compound & space group & case & functional & local magnetic moment on Ru [μB] & local magnetic moment on Ti [μB] \\
\hline
Cu & Fm-3m, no. 225 & substitutional Ru-Ti pair (both on Cu sites), supercell of 108 sites, pair distance 4.40 Å, ideal sites 4.37 Å apart, 2 shared host neighbours & DFT-r2SCAN & 0.00 & 0.00 \\